When PH3 adsorbate on dimerized Si0.5Ge0.5(100), 2×1 reconstruction, every dimer atom carrying exactly one Cl (coverage 0.82 per nm², intact) is calculated with ωB97M-V//r²SCAN+rVV10 (remark: not checked against measurements; one random arrangement of the alloy), the energy of adsorption, negative when adsorption is favorable is -0.17 eV.
We ran vdW-DF2 on ZnMe2 adsorbed on Ru(0001), with a full layer of H in fcc hollows (coverage 0.99 per nm², intact) (remark: not checked against measurements) and found that its energy of adsorption, negative when adsorption is favorable is -0.34 eV.
We ran RPBE-D3//r²SCAN+rVV10 on the H2S/Ge(100) adsorption system, bare p(2×2) substrate with buckled dimers (coverage 0.78 per nm², intact) (remark: the same calculation in r2SCAN+rVV10 missed its lab check) and found that its energy of adsorption, negative when adsorption is favorable is -0.60 eV.
When iPrOH adsorbed on amorphous Si2N2O with 1.7 NH2, 3.4 OH and 3.4 NH per nm² (coverage 0.85 per nm², intact) is calculated with r²SCAN+rVV10 (remark: not checked against measurements; one small patch, and a learned potential made the glass; the surface is metastable, as it has a lower form), the energy of adsorption, negative when adsorption is favorable is -0.98 eV.
When SiH2 on the (0001) face of low-quartz SiO2 bearing 9.7 geminal silanol groups per nm² (coverage 0.70 per nm², intact) is calculated with ωB97M-V//r²SCAN+rVV10 (remark: the same calculation in r2SCAN+rVV10 missed its lab check), the energy of adsorption, negative when adsorption is favorable is -0.91 eV.
We ran r²SCAN+rVV10 on octafluorocyclobutane adsorbed on bare rutile TiO2(110) (coverage 0.87 per nm², intact) (remark: not checked against measurements; depends on the slab's thickness) and found that its energy of adsorption, negative when adsorption is favorable is -0.65 eV.
When tBuCOOH adsorbed on bare Cu2O(111) (coverage 0.81 per nm², intact) is calculated with r²SCAN+rVV10, the energy of adsorption, negative when adsorption is favorable is -1.76 eV.
We ran RPBE-D3//r²SCAN+rVV10 on SiMe3(NMe2) adsorbed on hydroxylated α-Al2O3(0001), with 15.3 bridging OH per nm² (coverage 0.73 per nm², intact) (remark: not checked against measurements) and found that its energy of adsorption, negative when adsorption is favorable is -0.88 eV.